Calculated properties

cubic MnCoPtAl [F-43m] by MACE-MPA-0 (machine-learned potential) => compression modulus 189 GPa